Calculated properties

BLYP run on Sn4OF6 (space group P212121), (010) surface, 10.7 Å film (remark: doubtful: it includes the strain energy of another functional's geometry) finished: γ_surf = 0.03 J/m2
r2SCAN+rVV10 run on CoIr2 (space group C2/m, no. 12), (1 0 0) surface, 9.3 Å slab finished: net magnetic moment μ = 1.03 μ_B/atom
r2SCAN run on As2BaMg2O8 (space group R-3, no. 148), Mo-on-As substitution (Mo_As), substituted fraction x = 1/8 finished: theoretical widest band gap in the vicinity of the Fermi level = 3.912 eV, theoretical energy gap between occupied and unoccupied states = 0.000 eV
AM05 run on Mg14NiSn (space group P-6m2, no. 187), neutral C interstitial defect (C_i), 32-atom supercell, elemental reference states (remark: doubtful: it includes the strain energy of another functional's geometry) finished: formation energy E_f = 1.12 eV
r2SCAN run on BaIr2O8Sr3 (space group Amm2, no. 38) finished: volume = 14.3 Å³ per atom
PBEsol run on AgAlSeSiTe3 (space group P1, no. 1) (remark: doubtful) finished: hole conductivity effective mass (directional harmonic mean) = 0.322 m_e
HSE06+D3(BJ) run on NbTi2Sn2S10 (space group C2/m) finished: theoretical bandgap = 0.00 eV
LDA run on Ba3F3N (space group P2_1/m, no. 11), (0 1 0) surface, 10.0 Å slab finished: EA = 0.56 eV
r2SCAN run on Cu2O4ScY (space group P-3m1, no. 164), (11-20) surface, 8.4 Å slab finished: VBM depth below vacuum = 3.97 eV
rVV10 run on divanadium pentoxide (space group P2_1/c, no. 14), N-on-O substitution (N_O) (site 3 of 3), x_N = 10% finished: net magnetic moment of the simulation cell (spin only) = 1 Bohr magnetons, max. atomic spin moment ms = 0.534 Bohr magnetons
evGW@r2SCAN run on chalcopyrite silver aluminum ditelluride finished: theoretical widest band gap in the vicinity of the Fermi level = 2.216 eV, theoretical energy gap between occupied and unoccupied states = 2.216 eV; vs lab value: band gap 2.2 eV (chalcopyrite)
r2SCAN run on Ga3Al5As6Sb2 (space group Cm), Te substituting for Sb (next to 3 Al and 1 Ga), 1 in 6 finished: theoretical energy gap between occupied and unoccupied states = 0.000 eV